When interstitial Mg in zinc-blende GaSb (F-43m) (charge +2) is calculated with PBEsol, the shortest Mg–Ga distance around Mg (×4) is 2.80 Å and the shortest Mg–Sb distance around Mg (×6) is 3.09 Å.
When the Mg-Be pair (MgSi–BeSi) in 4H-silicon carbide (P63mc) (hh configuration (hexagonal Si site + hexagonal Si site), total magnetic moment 2 μB for q = 0 and 1 μB for q = -1, metastable configuration for q = -1) is calculated with HISS (remark: the spin is unsure; such values missed their lab check), the lattice relaxation energy in charge state 0, starting from the relaxed structure of charge state -1 is 0.40 eV, the SHR in charge state 0, from the geometry of charge state -1 is 5.9, the effective phonon energy at charge 0, 0/-1 configuration coordinate is 61 meV, the lattice relaxation energy in charge state -1, starting from the relaxed structure of charge state 0 is 0.44 eV, the SHR in charge state -1, from the geometry of charge state 0 is 6.1 and the effective phonon energy at charge -1, 0/-1 configuration coordinate is 66 meV.
When P vacancy near the pseudomorphic In0.5Ga0.5As/InP(001) interface (in InP, 5.2 Å from interface 1, bonded to 4 In atoms) is calculated with HSE06 (remark: one site in one model; shallow levels aren't counted), the charge state stable throughout the band gap of In0.5Ga0.5As is 1 e.
We ran DD-PBE0 on HSE06 geometries on the vacancy-Sc pair (VN–ScAl) in AlN (aluminum nitride) (charge +2, spin 1/2, about Cs symmetry, nucleus: Sc with 3 N at 2.01 to 2.06 Å, part of the defect and with the most spin) (remark: not checked against measurements) and found that its ⁴⁵Sc quadrupolar coupling constant CQ is -29.1 MHz.
We ran RPBE on r2SCAN geometries on a PKA on the As sublattice of indium gallium arsenide (InGaAs2) (CuAu-ordered zinc blende lattice, site with 2 Ga and 2 In neighbours, 144-atom simulation cell at 0 K, 11.9 eV recoil launched about 3° from [-1-1-1] and 2° from the nearest bond direction, its line passing 0.1 Å from the In atom 2.6 Å in front, single trajectory) (remark: not checked against measurements) and found that its stored energy E_stored of the displacement damage after structural relaxation is 4.04 eV.
We ran G0W0@ωB97X-D3(BJ)//ωB97X-D3(BJ) on gaseous HfEt(NMe2)2 (name: bis(dimethylamido)(ethyl)hafnium) (remark: not checked against measurements) and found that its binding energy of occupied level 13, counted from the highest, with levels of like energy grouped is 14.7 eV, its binding energy of occupied level 14, counted from the highest, with levels of like energy grouped is 15.0 eV, its binding energy of occupied level 15, counted from the highest, with levels of like energy grouped is 15.4 eV, its binding energy of occupied level 16, counted from the highest, with levels of like energy grouped is 15.4 eV, its binding energy of occupied level 17, counted from the highest, with levels of like energy grouped is 16.0 eV and its binding energy of occupied level 18, counted from the highest, with levels of like energy grouped is 19.4 eV.
When Au on Ga's site in luzonite Ga3AlAs4 (P-43m) (an ordered alloy) is calculated with r2SCAN (remark: this charge state isn't settled), the d_min(Au–As), q = 0 is 2.51 Å and the off-center distance of the Au dopant, charge state 0 is 0.01 Å.
We ran PBEsol ΔSCF on r2SCAN+rVV10 geometries on a surface Zr atom (bonded to 6 O, and to O of the adsorbate; 1.3 Å below the adsorbate-free surface's top heavy atom) beside reacted dicobalt hexacarbonyl tert-butylacetylene (rearranged) on OH-terminated m-ZrO2(-111) (4.5 bridging OH nm⁻²) (coverage 0.75 × 10¹⁴ cm⁻²) (remark: its lab check passed, but had no case like this; other products may be lower; less sure for a transition metal in a compound) and found that its EB(Zr 3d5/2) − EB(substrate Zr 3d5/2) is 0.09 eV.
When an In atom (bonded to 6 O; to 5 O without the defect; 3.83 Å from the defect) at an O vacancy holding two H (charge 0; as two H on metals; the missing O was bonded to 2 In and 2 Ga; nearest metals Ga at 2.2 Å, Ga at 2.2 Å, In at 2.3 Å, In at 2.8 Å and In at 3.4 Å) in amorphous In-Ga-O with In:Ga = 1:1 is calculated with LAK on r2SCAN geometries (remark: such values missed their lab check, which had only other elements; a learned potential made the glass), the nuclear quadrupole interaction constant C_Q(¹¹⁵In) is -389 MHz.
When the recoil ejection of CuH from the surface of initially bare Cu(111), then modified (added H: 13.7 per nm²) (kick along the outward normal to the group CuH as a whole with ligands that it shared with its neighbours, which has 9 Cu-Cu, 2 Cu-H and 2 H-Cu bonds to the surface and whose Cu lies 0.79 Å below the highest atom, 0.66 nm² cell at 0 K, one trajectory after a recoil of 5.716 eV, the departing fragment being the kicked atoms with any ligands that hung on them, less any that have broken away) is calculated with r2SCAN molecular dynamics, the total on-site magnetic moment of the departing fragment's atoms at 13.95 fs is 0.00 μ_B, the total on-site magnetic moment of the departing fragment's atoms at 26.97 fs is 0.00 μ_B, the total on-site magnetic moment of the departing fragment's atoms at 40.17 fs is 0.00 μ_B, the total on-site magnetic moment of the departing fragment's atoms at 55.57 fs is 0.00 μ_B, the total on-site magnetic moment of the departing fragment's atoms at 73.17 fs is 0.00 μ_B and the total on-site magnetic moment of the departing fragment's atoms at 99.57 fs is 0.00 μ_B.
We ran r2SCAN+rVV10 with HSE06 band edges on W at an interstitial site (W_i) in Ge4Se3S (P-1) (ordered alloy) (remark: a lower state may be missing; a charge may not be stable; a further charge may be stable) and found that its most positive stable charge is 4 e and its lowest stable charge state is -4 e.
When the Si-Ga pair (SiGe–GaGe) in Ge (germanium) (at the measured lattice, charge -1, atom: Ga with 1 Si at 2.38 Å and 3 Ge at 2.43 Å, part of the defect) is calculated with PBEsol ΔSCF on r2SCAN geometries (remark: such values missed their lab check, which had only other elements; one k-point can split like atoms by about 0.3 eV), the Ga 2p core-level binding energy shift relative to substitutional Ga on the Ge site in charge state -1 is -0.02 eV.
When a Ga atom (with a share of the trapped electrons; neighbours O at 1.86, 1.86 and 1.95 Å; nearest metal In at 2.59 Å; 3.9 Å from the defect) at interstitial H (charge -1; as a hydroxyl; nearest metals Ga at 2.5 Å, Zn at 2.5 Å, Ga at 2.5 Å, Ga at 2.5 Å and Ga at 2.7 Å) in amorphous 1:4:1 indium-gallium-zinc oxide is calculated with HSE06 ΔSCF on r2SCAN geometries (remark: not checked against measurements; a learned potential made the glass; metals trap two of the electrons, and in HSE06 such forms are almost never as stable as charge +1; includes a lasting rearrangement of the glass; without the cell's charged background, about 0.2 eV higher per unit of positive charge), the Ga 2p binding energy relative to the average for gallium in the defect-free film is -0.25 eV.
We ran HSE06 on monoclinic (P21/c) Hf0.5Zr0.5O2 with Ca on 3.12% of the cation sites and Ta on 6.25% of the cation sites (stress-free, one quasi-random Zr15Hf14Ta2CaO64 cell) (remark: not checked against measurements) and found that its theoretical band-gap energy (counting any defect levels) is 5.21 eV.
When an O atom (bonded to 3 Al at 1.80 to 1.84 Å; 3.0 Å from the defect's centre; 1.8 Å into the amorphous Al2O3 from the interface) at an As dangling bond (backed by one Al, one Ga and one In) with O in place of the As (charge 0; 0.7 Å into the In0.5Ga0.5As from the interface) in a stack of As-terminated In0.5Ga0.5As(001) capped with Al2O3 is calculated with PBEsol ΔSCF on HSE06 geometries (remark: atoms' shifts narrowly missed their lab check; one small model of the interface; the alloy is an ordered stand-in), the O 1s binding energy shift with respect to the same atom without the defect is -0.28 eV, the O 1s chemical shift due to initial-state effects, relative to the same atom in the defect-free system is -0.29 eV and the final-state contribution to the O 1s core-level shift relative to the same atom without the defect is 0.01 eV.
When an O atom (bonded to 3 In and 1 Ga; 2.70 Å from the defect) at interstitial H (charge -1; as H on metal; nearest metals In at 1.8 Å, In at 2.2 Å, Ga at 2.7 Å, Zn at 2.8 Å and Ga at 2.9 Å) in amorphous 2:1:2 indium-gallium-zinc oxide is calculated with r2SCAN (remark: not checked against measurements; a learned potential made the glass; usually not the lowest form at this charge; without the cell's charged background, about 0.2 eV higher per unit of positive charge; with the core hole its sign may differ), the O 1s binding energy shift without final-state effects, relative to the O average in the defect-free film is 0.71 eV and the change in the atom's initial-state O 1s binding energy on introducing the defect is -0.16 eV.
When an O atom (bonded to 4 Zn; to 5 Zn without the defect; 3.25 Å from the defect) at an O vacancy with one H 2.4 Å away (charge -1; as H on metal; the missing O was bonded to 4 Zn; the metals nearest to the vacant site are Zn at 1.6 Å, Zn at 1.6 Å, Zn at 1.8 Å, Zn at 2.3 Å and Zn at 3.2 Å) in amorphous Ga-Zn oxide (Ga:Zn = 1:5) is calculated with LAK on r2SCAN geometries (remark: such values missed their lab check; a learned potential made the glass; the structure isn't a minimum in HSE06; it may ionize in a larger cell; metals trap two of the electrons, and in HSE06 such forms are almost never as stable as charge +1; the sign means little, as η is near 1), the ¹⁷O QCC (C_Q) is -2.17 MHz.
When HfH2F2 + H2 → HfH3F + HF (gas-phase protonolysis) is calculated with PW6B95-D3(BJ)//ωB97X-D3(BJ) (remark: the same calculation in ωB97M-V missed its lab check on transition metals' reaction enthalpies), the 298 K reaction enthalpy is 233.0 kJ mol⁻¹.
When N diffusion along the Σ7 (21-30)[0001] symmetric tilt grain boundary in hcp Ru is calculated with r2SCAN (remark: this method missed its lab check), the Em of interstitial N along [0001] is 0.61 eV and the Em of interstitial N along [4-510] is 1.83 eV.
We ran G0W0 from r2SCAN + r2SCAN relaxation energies on interstitial Co in Dy2O3 (Ia-3) (remark: a lower state may be missing; less sure for a partly filled d or f shell; a charge may not be stable; an unsure finite-size correction; the carriers may be the host's own; the host's gap may be too narrow; not converged with the cell's size; not checked against measurements) and found that its (3+/4+) thermodynamic transition level above the valence band edge is 0.16 eV.
When a shorted capacitor of wurtzite Al0.67Sc0.33N (0001) on Pt(111) and under Ti(0001) (8 cation planes thick, ordered alloy with zigzag chains of the rarer cation, fcc Pt and hcp Ti strained to fit the film, single domain, at the top electrode) is calculated with TASK on r2SCAN+rVV10 geometries (remark: the same calculation in r2SCAN+rVV10 missed its lab check; an electrode reconstructed; an interface reacted; includes any change in the interface's bonding), the change in electron Schottky barrier height on polarization reversal (P away from minus toward the electrode) is 0.20 eV.
We ran LAK on r2SCAN geometries on an O atom (bonded to 1 Ga and 2 Zn; to 1 Ga and 3 Zn without the defect; 2.87 Å from the defect) at an O vacancy holding two H (charge 0; as two H on metals; the missing O was bonded to 1 In, 1 Ga and 2 Zn; nearest metals In at 2.1 Å, Zn at 2.1 Å, Zn at 2.1 Å, Ga at 2.5 Å and Zn at 3.4 Å) in amorphous 1:1:2 indium-gallium-zinc oxide (remark: such values missed their lab check; a learned potential made the glass) and found that its ¹⁷O QCC (C_Q) is 5.44 MHz.
When Ga on Al's site next to N on O's site in θ-Al2O3 (C2/m) (charge -1, at a 4-fold site of O, Cs symmetry, atom: the defect's N, with 1 Ga and 3 Al as neighbours) is calculated with HSE06 at r2SCAN's lattice, the ωE (stiffest axis, all other atoms clamped) is 868 cm-1.
When one Cd atom on free-standing monolayer 1T-PtSe2 with one Pt vacancy (where it lands from above) is calculated with r2SCAN+rVV10 (remark: this method missed its lab check), the height relative to the layer mid-plane (negative below) is 3.26 Å.